{"formula": "tetragonal Pt4Co", "sg": "#139", "xc": "DFT-LDA", "atomic volume [Å3/atom]": 13.9}
{"formula": "orthorhombic In2CrSe2S2", "sg": "#74", "case": "spins ferromagnetic", "xc": "r2SCAN meta-GGA", "atomic volume [Å3/atom]": 23.6}